{"compound": "the gas-phase reaction Hf(N(CH3)2)3Cp + cyclo[OSiH2OSiH2] → Hf(OSiH2OSiH2(cyclo[CHCHCHCHCH]))(N(CH3)2)3", "system": "second reactant: a molecular model of a siloxane ring of two Si; surface modeled: silica", "method": "PW6B95-D3(BJ)//ωB97X-D3(BJ)", "remark": "not checked against measurements", "reaction enthalpy at 298 K [kJ/mol]": -62.2}
{"compound": "gas-phase reaction Al(CH3O)(CH3)2 + CH3OH → Al(CH3O)2(CH3) + CH4", "method": "r²SCAN-D4//ωB97X-D3(BJ)", "reaction enthalpy at 298 K [kJ/mol]": -141.7}
{"compound": "gas-phase reaction Ru(cod)(CO)2 + CH3OH → RuH(CH3O)(cod)(CO)2", "system": "cod: 1,5-cyclooctadiene", "method": "r²SCAN-D4//ωB97X-D3(BJ)", "remark": "the same calculation in ωB97M-V missed its lab check on transition metals' reaction enthalpies", "reaction enthalpy at 298 K [kJ/mol]": -36.3}
{"compound": "gas-phase protolysis Ru(CH3)Cp(CO)2 + HCOOH → Ru(HCOO)Cp(CO)2 + CH4", "method": "PW6B95-D3(BJ)//ωB97X-D3(BJ)", "remark": "the same calculation in ωB97M-V missed its lab check on transition metals' reaction enthalpies", "reaction enthalpy at 298 K [kJ/mol]": -61.9}
{"compound": "gas-phase ligand exchange Nb(N(CH3)2)5 + SiH2Cl2 → Nb(N(CH3)2)4Cl + SiH2ClN(CH3)2", "method": "PW6B95-D3(BJ)//ωB97X-D3(BJ)", "remark": "not checked against measurements", "reaction enthalpy at 298 K [kJ/mol]": -75.3}
{"compound": "gas-phase reaction SiH3N(CH3)2 + HBr → SiH2BrN(CH3)2 + H2", "method": "CCSD(T)//ωB97X-D3(BJ)", "reaction enthalpy at 298 K [kJ/mol]": -98.0}
{"compound": "the gas-phase abstraction SiH(N(CH3)2)3 + Cl → Si(N(CH3)2)3 + HCl", "method": "PW6B95-D3(BJ)//ωB97X-D3(BJ)", "reaction enthalpy at 298 K [kJ/mol]": -41.9}
{"compound": "gas-phase protolysis SiH(N(CH3)2)3 + HCOOH → SiH(N(CH3)2)2(OCHO) + HN(CH3)2", "method": "PW6B95-D3(BJ)//ωB97X-D3(BJ)", "reaction enthalpy at 298 K [kJ/mol]": -44.0}
{"compound": "the gas-phase protolysis MoO2Br2 + PH3 → MoO2(PH2)Br + HBr", "method": "ωB97M-V//ωB97X-D3(BJ)", "remark": "this method missed its lab check on transition metals' reaction enthalpies", "reaction enthalpy at 298 K [kJ/mol]": 81.1, "Gibbs energy of reaction at 100 °C and 1 bar [kJ/mol]": 79.5, "Gibbs energy of reaction at 200 °C and 1 bar [kJ/mol]": 78.7, "Gibbs energy of reaction at 300 °C and 1 bar [kJ/mol]": 77.8, "Gibbs energy of reaction at 400 °C and 1 bar [kJ/mol]": 76.6}
{"compound": "gas-phase reaction GeCl3OCH3 + CH3OH → GeCl2(OCH3)2 + HCl", "method": "PW6B95-D3(BJ)//ωB97X-D3(BJ)", "reaction enthalpy at 298 K [kJ/mol]": 21.8}
{"compound": "gas-phase reaction NbCl2F3 + HCl → NbCl3F2 + HF", "method": "PW6B95-D3(BJ)//ωB97X-D3(BJ)", "remark": "the same calculation in ωB97M-V missed its lab check on transition metals' reaction enthalpies", "reaction enthalpy at 298 K [kJ/mol]": 21.8}
{"compound": "gas-phase ligand exchange Mo((CH3)3CN)2Cl2 + Al(CH3)3 → Mo((CH3)3CN)2(CH3)Cl + Al(CH3)2Cl", "method": "ωB97M-V//ωB97X-D3(BJ)", "remark": "not checked against measurements", "reaction enthalpy at 298 K [kJ/mol]": -38.4, "Gibbs energy of reaction at 100 °C and 1 bar [kJ/mol]": -41.5, "Gibbs energy of reaction at 200 °C and 1 bar [kJ/mol]": -42.8, "Gibbs energy of reaction at 300 °C and 1 bar [kJ/mol]": -44.2, "Gibbs energy of reaction at 400 °C and 1 bar [kJ/mol]": -45.6}